{"compound": "orthorhombic NiCuCsF₅", "space_group": "Imma, orthorhombic", "method": "r²SCAN+U", "effective valence band density of states (300 K) [cm⁻³]": 3.1e+20, "VB1–VB2 splitting in the spin channel of the VBM [eV]": 0.03, "energy offset to the valence-band maximum of the other spin channel [eV]": 0.05}
{"compound": "monoclinic CrFeNiO₄", "space_group": "P2₁, monoclinic", "method": "r²SCAN+U", "effective valence band density of states (300 K) [cm⁻³]": 2.1e+20, "VB1–VB2 splitting in the spin channel of the VBM [eV]": 0.00, "energy offset to the valence-band maximum of the other spin channel [eV]": 0.11}
{"compound": "PaP2S6", "space_group": "P42/m", "method": "r²SCAN+rVV10", "effective valence band density of states (300 K) [cm⁻³]": 1.1e+20, "VB1–VB2 splitting in the spin channel of the VBM [eV]": 0.02, "energy offset to the valence-band maximum of the other spin channel [eV]": 1.71}
{"compound": "cubic GdLiK₂Cl₆", "space_group": "Fm3̄m, cubic", "method": "r²SCAN+rVV10", "effective valence band density of states (300 K) [cm⁻³]": 5.5e+20, "VB1–VB2 splitting in the spin channel of the VBM [eV]": 0.00, "energy offset to the valence-band maximum of the other spin channel [eV]": 0.00}
{"compound": "tetragonal LiUO₂(AsO₄)·4H₂O", "space_group": "P4/n, tetragonal", "method": "r²SCAN+rVV10", "effective valence band density of states (300 K) [cm⁻³]": 1.6e+21, "E(VB) − E(VB−1) [eV]": 0.00}
{"compound": "K2TlUBr6", "space_group": "C2/m", "method": "r²SCAN+U", "effective valence band density of states (300 K) [cm⁻³]": 5.3e+20, "VB1–VB2 splitting in the spin channel of the VBM [eV]": 0.04, "energy offset to the valence-band maximum of the other spin channel [eV]": 2.00}
{"compound": "triclinic Co₃OF₅", "space_group": "P1̄, triclinic", "method": "r²SCAN+U", "effective valence band density of states (300 K) [cm⁻³]": 7.2e+20, "VB1–VB2 splitting in the spin channel of the VBM [eV]": 0.02, "energy offset to the valence-band maximum of the other spin channel [eV]": 0.10}
{"compound": "orthorhombic AmLa₃O₇", "space_group": "Cmcm, orthorhombic", "method": "r2SCAN", "effective valence band density of states (300 K) [cm⁻³]": 8.4e+19, "VB1–VB2 splitting in the spin channel of the VBM [eV]": 0.01, "energy offset to the valence-band maximum of the other spin channel [eV]": 0.53}
{"compound": "rhombohedral Ni₂Sr₃O₆", "space_group": "R3̄c, rhombohedral", "method": "r²SCAN+U", "effective valence band density of states (300 K) [cm⁻³]": 4.8e+20, "VB1–VB2 splitting in the spin channel of the VBM [eV]": 0.00, "energy offset to the valence-band maximum of the other spin channel [eV]": 0.06}
{"compound": "triclinic WSr₂K₃O₆", "space_group": "P1̄, triclinic", "method": "r²SCAN+U", "effective valence band density of states (300 K) [cm⁻³]": 1.5e+21, "VB1–VB2 splitting in the spin channel of the VBM [eV]": 2.30, "energy offset to the valence-band maximum of the other spin channel [eV]": 2.31}
{"compound": "BaMn3Ti18O38", "space_group": "P-1", "method": "r²SCAN+U", "effective valence band density of states (300 K) [cm⁻³]": 4.8e+20, "VB1–VB2 splitting in the spin channel of the VBM [eV]": 0.15, "energy offset to the valence-band maximum of the other spin channel [eV]": 1.95}
{"compound": "monoclinic UCaRb₂S₄", "space_group": "P2/m, monoclinic", "method": "r²SCAN+rVV10", "effective valence band density of states (300 K) [cm⁻³]": 1.2e+20, "VB1–VB2 splitting in the spin channel of the VBM [eV]": 0.39, "energy offset to the valence-band maximum of the other spin channel [eV]": 1.60}
{"compound": "orthorhombic PuAgO₃", "space_group": "Pnma, orthorhombic", "method": "r2SCAN", "effective valence band density of states (300 K) [cm⁻³]": 1.4e+20, "VB1–VB2 splitting in the spin channel of the VBM [eV]": 0.00, "energy offset to the valence-band maximum of the other spin channel [eV]": 0.63}
{"compound": "NiFePa2O8", "space_group": "I-4", "method": "r²SCAN+U", "effective valence band density of states (300 K) [cm⁻³]": 1.5e+19, "VB1–VB2 splitting in the spin channel of the VBM [eV]": 0.41, "energy offset to the valence-band maximum of the other spin channel [eV]": 0.24}
{"compound": "hexagonal SnCuGd₃S₇", "space_group": "P6₃, hexagonal", "method": "r2SCAN", "effective valence band density of states (300 K) [cm⁻³]": 4.7e+19, "VB1–VB2 splitting in the spin channel of the VBM [eV]": 0.00, "energy offset to the valence-band maximum of the other spin channel [eV]": 0.04}
{"compound": "triclinic V₂NpLi₃Se₆", "space_group": "P1̄, triclinic", "method": "r2SCAN", "effective valence band density of states (300 K) [cm⁻³]": 6.5e+19, "VB1–VB2 splitting in the spin channel of the VBM [eV]": 0.12, "energy offset to the valence-band maximum of the other spin channel [eV]": 0.75}
{"compound": "triclinic FeV₅P₆O₂₄", "space_group": "P1, triclinic", "method": "r²SCAN+U", "effective valence band density of states (300 K) [cm⁻³]": 9.9e+20, "VB1–VB2 splitting in the spin channel of the VBM [eV]": 0.06, "energy offset to the valence-band maximum of the other spin channel [eV]": 0.08}
{"compound": "Cs4TlPu3O12", "space_group": "C2/m", "method": "r2SCAN", "effective valence band density of states (300 K) [cm⁻³]": 1.5e+20, "VB1–VB2 splitting in the spin channel of the VBM [eV]": 0.06, "energy offset to the valence-band maximum of the other spin channel [eV]": 0.56}
{"compound": "monoclinic CoBa₃O₄", "space_group": "C2/c, monoclinic", "method": "r²SCAN+U", "effective valence band density of states (300 K) [cm⁻³]": 2.5e+20, "VB1–VB2 splitting in the spin channel of the VBM [eV]": 0.00, "energy offset to the valence-band maximum of the other spin channel [eV]": 0.16}
{"compound": "monoclinic PuNp₂Na₃S₆", "space_group": "C2/m, monoclinic", "method": "r2SCAN", "effective valence band density of states (300 K) [cm⁻³]": 7.1e+19, "VB1–VB2 splitting in the spin channel of the VBM [eV]": 0.12, "energy offset to the valence-band maximum of the other spin channel [eV]": 2.19}
{"compound": "monoclinic UCe₂Cs₂S₆", "space_group": "C2/m, monoclinic", "method": "r²SCAN+rVV10", "effective valence band density of states (300 K) [cm⁻³]": 1.1e+21, "VB1–VB2 splitting in the spin channel of the VBM [eV]": 0.00, "energy offset to the valence-band maximum of the other spin channel [eV]": 2.06}
{"compound": "AlVO3", "space_group": "Pnma", "method": "r²SCAN+U", "effective valence band density of states (300 K) [cm⁻³]": 2.9e+20, "VB1–VB2 splitting in the spin channel of the VBM [eV]": 0.00, "energy offset to the valence-band maximum of the other spin channel [eV]": 1.62}
{"compound": "orthorhombic Rb₂Cr₂O₉As₂", "space_group": "Pnma, orthorhombic", "method": "r²SCAN+U", "effective valence band density of states (300 K) [cm⁻³]": 1.6e+20, "VB1–VB2 splitting in the spin channel of the VBM [eV]": 0.11, "energy offset to the valence-band maximum of the other spin channel [eV]": 0.12}
{"compound": "triclinic C₉H₁₆ClCuNO₈", "space_group": "P1̄, triclinic", "method": "r²SCAN+rVV10", "effective valence band density of states (300 K) [cm⁻³]": 4.4e+20, "VB1–VB2 splitting in the spin channel of the VBM [eV]": 0.31, "energy offset to the valence-band maximum of the other spin channel [eV]": 0.17}
{"compound": "rhombohedral Mn₃ZnO₇", "space_group": "R3̄, rhombohedral", "method": "r²SCAN+U+rVV10", "effective valence band density of states (300 K) [cm⁻³]": 5.1e+20, "VB1–VB2 splitting in the spin channel of the VBM [eV]": 0.01, "energy offset to the valence-band maximum of the other spin channel [eV]": 0.30}
{"compound": "monoclinic MoF₅ (molybdenum pentafluoride)", "space_group": "C2/m, monoclinic", "method": "r²SCAN+U+rVV10", "effective valence band density of states (300 K) [cm⁻³]": 1.5e+21, "VB1–VB2 splitting in the spin channel of the VBM [eV]": 0.05, "energy offset to the valence-band maximum of the other spin channel [eV]": 0.08}
{"compound": "orthorhombic Nb₂AmCsO₇", "space_group": "Pmc2₁, orthorhombic", "method": "r2SCAN", "effective valence band density of states (300 K) [cm⁻³]": 2.5e+20, "VB1–VB2 splitting in the spin channel of the VBM [eV]": 0.02, "energy offset to the valence-band maximum of the other spin channel [eV]": 2.05}
{"compound": "Cu4OF6", "space_group": "P1", "method": "r2SCAN", "effective valence band density of states (300 K) [cm⁻³]": 8.8e+20, "VB1–VB2 splitting in the spin channel of the VBM [eV]": 0.01, "energy offset to the valence-band maximum of the other spin channel [eV]": 0.12}
{"compound": "FeC4O4·2H2O", "space_group": "R-3", "method": "r²SCAN+U+rVV10", "effective valence band density of states (300 K) [cm⁻³]": 4.1e+19, "VB1–VB2 splitting in the spin channel of the VBM [eV]": 0.10, "energy offset to the valence-band maximum of the other spin channel [eV]": 0.08}
{"compound": "monoclinic KTi(SO₄)₂·H₂O", "space_group": "P2₁/m, monoclinic", "method": "r²SCAN+U", "effective valence band density of states (300 K) [cm⁻³]": 1.2e+21, "VB1–VB2 splitting in the spin channel of the VBM [eV]": 0.00, "energy offset to the valence-band maximum of the other spin channel [eV]": 2.02}
{"compound": "C10H14Cu2N4O8", "space_group": "P-1", "method": "r²SCAN+rVV10", "effective valence band density of states (300 K) [cm⁻³]": 6.2e+20, "VB1–VB2 splitting in the spin channel of the VBM [eV]": 0.16, "energy offset to the valence-band maximum of the other spin channel [eV]": 0.12}
{"compound": "monoclinic VScSbO₆", "space_group": "C2/c, monoclinic", "method": "r²SCAN+U", "effective valence band density of states (300 K) [cm⁻³]": 4e+20, "VB1–VB2 splitting in the spin channel of the VBM [eV]": 0.02, "energy offset to the valence-band maximum of the other spin channel [eV]": 1.08}